Computed values

RPBE//rev-vdW-DF2 run on SiH(CH₃)₃(ads) → SiH(CH₃)₂(ads) + CH₃(ads) on Si-covered Ru(0001), initial Si coverage 11.8 atoms nm⁻², 1.02 nm² surface supercell (remark: the surface itself rearranges; the layer rearranges into a lower form than its reference; the barrier may be too high, as the path starts above the reactants' lowest state; counts from the reactant's rearranged layer; the top may be too high, as its layer is in a higher form than the reactant's; the reactant is unbound in this method, so this means little) finished: intrinsic activation energy of the surface step, from the adsorbed reactant = 1.63 eV
RPBE//rev-vdW-DF2 run on reaction MoCp(CO)2(NO)* → Mo(CO)2(NO)* + (Cp)* on Mo(110) (remark: it probably has a faster way to split; DFT didn't follow the whole path) finished: intrinsic activation energy of the surface step, from the adsorbed reactant = 2.76 eV, apparent activation energy relative to the gas-phase reactant = -0.74 eV
rev-vdW-DF2 run on the reaction CpH* → (Cp)* + H* on Rh(111) precovered with 7.9 CO per nm², 1.01 nm² cell (remark: this method missed its lab check on clean surfaces' barriers) finished: intrinsic activation energy of the surface step, from the adsorbed reactant = 0.25 eV, reverse activation barrier from the separately adsorbed products = 0.73 eV, transition-state destabilization relative to the clean surface, both energies referenced to the gas (positive = less stable) = 0.36 eV
optB88-vdW//rev-vdW-DF2 run on reaction Ir(EtCp)(cod)* → Ir(EtCp)* + cod* on Ir(111) precovered with 7.4 O per nm², 1.61 nm² cell, cod: 1,5-cyclooctadiene (remark: the same calculation in rev-vdW-DF2 missed its lab check on clean surfaces' barriers; includes a transfer of charge that depends on the cell, and is probably overstated; DFT didn't follow the whole path) finished: intrinsic activation energy of the surface step, from the adsorbed reactant = 1.79 eV
rev-vdW-DF2 run on the reaction cyclo[CH2CH2CHCHCH2CHCHCH]* → cyclo[CH2CHCHCHCH2CHCHCH]* + H* on Si-terminated PtSi(011) (axes b < a < c) (remark: this method missed its lab check; the surface itself rearranges) finished: intrinsic activation energy of the surface step, from the adsorbed reactant = 0.88 eV